When W2Mo2SeTe7 in #6 (ε_biax = +1% in the (001) plane) is calculated with PBE+D3(BJ), the a-axis lattice constant is 6.338 angstrom, the b is 3.481 angstrom, the length of lattice vector c is 13.26 angstrom, the density ρ is 8.739 g/cc, the average nearest-neighbor distance is 2.693 angstrom and the minimum distance from Mo to its nearest neighbors is 2.537 angstrom. When In3Au3GaSb in #160 is calculated with DFT-PBE, the average DOS within approximately ±0.2 eV of the Fermi level is 0.425 states/eV per atom. We ran DFT (LDA) on MgZnO2 in #156 and found that its ΔHf is -2.19 eV/atom. We ran DFT-PBE on Ga2Al2As3Bi in #6 (ε_biax = -1.5% in the (001) plane) and found that its total energy per atom referenced to zero strain is 4.752 meV per atom and its average in-plane normal stress (+ tensile, − compressive) is -1.971 GPa. When LaAgOSe in #109 is calculated with DFT-PBEsol, the ΔHf is -1.68 eV/atom. When V3InN4 in Pm-3m is calculated with DFT-r2SCAN (remark: not the ground state; doubtful), the polycrystalline longitudinal elastic wave velocity vl is 7.597 km/s, the S-wave velocity of the polycrystalline material is 4.065 km/s and the Debye temperature derived from elastic moduli is 625.4 K. When trigonal selenium in #152 is calculated with PW91, the lowest q = 0 optical phonon frequency ν_opt (minus sign if imaginary) is 93.76 cm^-1. When Ta2WTiSi4 in #25 is calculated with DFT-r2SCAN, the average DOS within approximately ±0.2 eV of the Fermi level is 0.400 states/eV per atom.